Computed values

Ga4Te2SeS in #156 / LDA / lowest zone-center optical phonon frequency (negative if imaginary): 11.80 cm-1
Mo6C5 in #12 / PET-OMat-S (machine-learned potential) / lowest zone-center optical phonon frequency (negative if imaginary): 73.80 cm-1
Ta2LiNaO6 in #146 / SevenNet-l3i5 (machine-learned potential) / lowest zone-center optical phonon frequency (negative if imaginary): 116.3 cm-1
MnFeLa2O6 in #225 / PET-OMat-S (machine-learned potential) / lowest zone-center optical phonon frequency (negative if imaginary): -208.2 cm-1
SnSi5C2Ge4 in #8 / PET-MAD-S 1.6 (machine-learned potential) / lowest zone-center optical phonon frequency (negative if imaginary): 89.38 cm-1
As2Se3, sheet, +2.4% biaxial strain in its plane / LDA / lowest zone-center optical phonon frequency (negative if imaginary): 25.63 cm-1
GaCu2ScO4 in #164, -1.5% biaxial strain in the (0001) plane / r²SCAN / lowest zone-center optical phonon frequency (negative if imaginary): 53.16 cm-1
Fe3Mn in #221, +1.5% biaxial strain in the (001) plane / MEAM (force field) / lowest zone-center optical phonon frequency (negative if imaginary): 126.9 cm-1
Ti2ZrHfSi4 in #6 / MACE-MPA-0 (machine-learned potential) / lowest zone-center optical phonon frequency (negative if imaginary): 118.2 cm-1
sulvanite-type VCu3Te4 in #215 / GGA-PBEsol / lowest zone-center optical phonon frequency (negative if imaginary): 60.90 cm-1
Li2NaH3 in #164, +1% uniaxial strain along [11-20] / GGA-PBEsol / lowest zone-center optical phonon frequency (negative if imaginary): 158.0 cm-1 / mean electronic dielectric constant ε∞: 3.913
Ni2RhFe in #225 / MACE-MPA-0 (machine-learned potential) / lowest zone-center optical phonon frequency (negative if imaginary): 147.3 cm-1
ZnO in #131 / SevenNet-0 (machine-learned potential) / lowest zone-center optical phonon frequency (negative if imaginary): 116.9 cm-1
NbP in #109, at 2.5 GPa / optB88-vdW / lowest zone-center optical phonon frequency (negative if imaginary): 177.9 cm-1
Ti2SnO6 in C222, on the lattice of Ti2GeO6 / GGA-PBE / lowest zone-center optical phonon frequency (negative if imaginary): -130.0 cm-1 / mean electronic dielectric constant ε∞: 3.250
AlGa3N4 in #156, -1% uniaxial strain along [0001] / GGA-PBE / lowest zone-center optical phonon frequency (negative if imaginary): 109.1 cm-1 / mean electronic dielectric constant ε∞: 5.500 / mean long-wavelength refractive index: 2.345 / ne − no: 0.023
3C-SiC in #216, +3% biaxial strain in the (001) plane, other dimensions held / non-SCC DFTB (tight binding) / lowest zone-center optical phonon frequency (negative if imaginary): 519.4 cm-1
ZrSiO4 in #216, -1.5% biaxial strain in the (110) plane, other dimensions held / r²SCAN / lowest zone-center optical phonon frequency (negative if imaginary): -102.4 cm-1
HgCdS2 in #156, -0.75% biaxial strain in the (0001) plane / LDA / lowest zone-center optical phonon frequency (negative if imaginary): 28.50 cm-1
Cd2PI in #160 / PBE+D3(BJ) / lowest zone-center optical phonon frequency (negative if imaginary): 37.66 cm-1
TaS2, sheet / PET-OMat-S (machine-learned potential) / lowest zone-center optical phonon frequency (negative if imaginary): 196.8 cm-1
Hg2MgSeTe2 in Imm2 / PET-OMat-S (machine-learned potential) / lowest zone-center optical phonon frequency (negative if imaginary): 19.34 cm-1
NiTaSi in #216 / LDA / lowest zone-center optical phonon frequency (negative if imaginary): 247.9 cm-1
TaInO3 in #155 / GGA-PBE / lowest zone-center optical phonon frequency (negative if imaginary): -50.82 cm-1